Calculated properties

At the DFT-r2SCAN level, an Sb atom dissolved interstitially in amorphous Al₂O₃ (q = 0, average of the lowest-energy sites of the cells) (remark: this method missed its lab check; a learned potential made the glass) shows a shortest Sb–X distance (X = any atom) of 2.13 Å.

At the DFT-r2SCAN level, an extra Sb atom in amorphous SiO2 (charge -1, mean over cells' lowest sites) (remark: this method missed its lab check; a learned potential made the glass) shows a shortest Sb–X distance (X = any atom) of 2.09 Å.